According to transition-state theory on r2SCAN+rVV10, methanethiol adsorbed on clean Ru(0001) surface (supercell area 1.01 nm², p$_{gas}$ = 10 Pa) has a log10 of the fractional coverage of physisorbed or chemisorbed intact molecules in equilibrium with the gas at 250 °C, not counting reactions of 0.0.